When a missing oxygen atom near the interface of o-HfO$_{2}$(100) on a-SiO$_{2}$ (3.0 Å into the orthorhombic HfO2 from interface 1, total charge 0, reaction: among the atoms of the O vacancy + H2, a step that breaks Hf-H and forms Hf-H and Hf-H) is calculated with r2SCAN+rVV10 (remark: one path at one site in one model; a more direct path may be much lower; a doubtful saddle; no saddle lies above both ends; not checked against measurements), the transition-state energy relative to the isolated neutral site and gas-phase H$_{2}$ is -0.65 eV.
We ran HISS on an O vacancy near the interface of Al-doped HfO2/SiO2 on Si(001) (2.3 Å into the amorphous SiO2 from interface 2, the first interface of SiO2 with HfO2, total charge 0, reaction: Si-Si + H2 → Si-H + H-Si) (remark: one path at one site in one model; an end point may not be fully relaxed; not checked against measurements) and found that its transition-state energy relative to the isolated neutral site and gas-phase H$_{2}$ is 2.03 eV and its final-state energy relative to the isolated neutral site and gas-phase H$_{2}$ is -1.04 eV.